{"formula": "3C-SiC (space group F-43m) with 0.926% of the Si atoms replaced by Sb (4.5×10²⁰ cm⁻³)", "case": "periodic dopants in the neutral charge state, lattice vectors of the r2SCAN-relaxed undoped host, spin-orbit effects omitted", "xc": "TASK on r²SCAN geometries", "remark": "not checked against measurements", "ε_F − ε_c [eV]": 0.322}
{"formula": "ZnO (P63mc) with Lu on 2.78% of the Zn sites (1.2×10²¹ cm⁻³)", "case": "periodic array of neutral dopants, at the undoped r2SCAN lattice, no spin-orbit coupling", "xc": "TASK on r²SCAN geometries", "remark": "not checked against measurements", "Fermi energy measured from the bottom of the conduction band for rigid filling of the undoped host bands with as many electrons [eV]": 1.139, "density of states at the Fermi energy for a rigid-band model of the pristine host with equal electron density [per eV per cm³]": 2e+21}
{"formula": "In-substituted ZnO (P63mc, Zn-site dopant fraction 2.78%, dopant concentration 1.2×10²¹ cm⁻³)", "case": "periodic dopants in the neutral charge state, lattice vectors of the r2SCAN-relaxed undoped host, spin-orbit effects omitted", "xc": "r²SCAN", "remark": "not checked against measurements", "Fermi level relative to the conduction band minimum of the undoped host at the same electron concentration with a jellium background [eV]": 1.222}
{"formula": "Ge:As (Fd-3m, [As] = 2.0×10²⁰ cm⁻³, 0.463% of Ge sites)", "case": "periodic arrangement of neutral dopant atoms, undoped bulk r2SCAN cell dimensions, without spin-orbit coupling, E_CBM evaluated at L", "xc": "LAK on r²SCAN geometries", "remark": "not checked against measurements", "Fermi energy measured from the bottom of the conduction band for rigid filling of the undoped host bands with as many electrons [eV]": 0.194, "density of states at the Fermi energy for a rigid-band model of the pristine host with equal electron density [per eV per cm³]": 1.6e+21}
{"formula": "hexagonal SiC (4H, P6₃mc) containing 7.6×10²⁰ As atoms/cm³ in place of 1.56% of the C atoms", "case": "ordered neutral h-site dopants, 4 Si neighbors, undoped-host lattice (r2SCAN), site sym. 3m, w/o SOC", "xc": "r²SCAN", "remark": "not checked against measurements; another form is close in energy, and other methods may prefer it", "Fermi energy measured from the bottom of the conduction band for rigid filling of the undoped host bands with as many electrons [eV]": 0.290, "density of states at the Fermi energy for a rigid-band model of the pristine host with equal electron density [per eV per cm³]": 5.7e+21}
{"formula": "heavily doped InGaZnO₄ (R3m) in which 3.1×10²¹ germanium atoms per cm³ replace 25% of the indium atoms", "case": "gallium and zinc occupying different crystal layers, neutral dopant superlattice, r2SCAN cell parameters of the undoped host, SOC excluded", "xc": "r²SCAN", "remark": "not checked against measurements", "ε_F − ε_c [eV]": 2.005}
{"formula": "InP (F-43m) with Te replacing 3.7% of the P atoms (7.3×10²⁰ cm⁻³)", "case": "periodic dopant array, charge state q = 0, cell fixed to the undoped r2SCAN+rVV10 lattice, no SOC", "xc": "r²SCAN", "remark": "not checked against measurements; the sampled k-points may miss some valleys", "ε_F − ε_c [eV]": 0.921}
{"formula": "Si3Ge (P-4m2) with P on 4.17% of the Si sites (1.5×10²¹ cm⁻³)", "case": "ordered alloy, periodic array of neutral dopants, site beside 4 Si, at the undoped r2SCAN lattice, site symmetry -42m, no spin-orbit coupling", "xc": "TASK on r²SCAN geometries", "remark": "not checked against measurements; another form is close in energy, and other methods may prefer it; the sampled k-points may miss some valleys", "Fermi level relative to the conduction band minimum of the undoped host at the same electron concentration with a jellium background [eV]": 0.622}
{"formula": "SiGe (F-43m) with Bi replacing 3.12% of the Ge atoms (7.3×10²⁰ cm⁻³)", "case": "ordered alloy, periodic dopants in charge state q = 0, undoped lattice parameters from r2SCAN, w/o SOC", "xc": "r²SCAN", "remark": "not checked against measurements", "Fermi energy measured from the bottom of the conduction band for rigid filling of the undoped host bands with as many electrons [eV]": 0.234, "density of states at the Fermi energy for a rigid-band model of the pristine host with equal electron density [per eV per cm³]": 4.9e+21}
{"formula": "SiGe (F-43m) with Bi on 3.7% of the Si sites (8.7×10²⁰ cm⁻³)", "case": "ordered alloy, periodic array of neutral dopants, at the undoped r2SCAN lattice, no spin-orbit coupling", "xc": "r²SCAN", "remark": "not checked against measurements; the Fermi level is uncertain", "ε_F − ε_c [eV]": 0.265}
{"formula": "ZnO:Si (P6₃mc) with [Si] = 5.9×10²⁰ cm⁻³ (1.39% of Zn sites)", "case": "periodic dopants in the neutral charge state, lattice vectors of the r2SCAN-relaxed undoped host, spin-orbit effects omitted", "xc": "r²SCAN", "remark": "not checked against measurements", "Fermi energy measured from the bottom of the conduction band for rigid filling of the undoped host bands with as many electrons [eV]": 1.216, "density of states at the Fermi energy for a rigid-band model of the pristine host with equal electron density [per eV per cm³]": 2e+21}
{"formula": "Si₃Ge in the P-4m2 structure with 6.25% substitution of Ge by As (7.5×10²⁰ cm⁻³)", "case": "ordered alloy, periodic dopants in charge state q = 0, undoped lattice parameters from r2SCAN, w/o SOC", "xc": "r²SCAN", "remark": "not checked against measurements", "Fermi energy measured from the bottom of the conduction band for rigid filling of the undoped host bands with as many electrons [eV]": 0.403, "density of states at the Fermi energy for a rigid-band model of the pristine host with equal electron density [per eV per cm³]": 4.2e+21}